Simulation summary

1. tetragonal MgFeIr2 [P4/mmm, #123]: r2SCAN meta-GGA cell volume per atom 14.1 Å3/atom
2. Hf2Ti6N8Te [P-4m2]: r2SCAN meta-GGA cell volume per atom 11.5 Å3/atom
3. TlIn2O4 [Fd-3m]: r2SCAN meta-GGA cell volume per atom 14.8 Å3/atom
4. tetragonal Ca12Si3O16(OH)4 [P-4, #81]: r2SCAN meta-GGA cell volume per atom 12.1 Å3/atom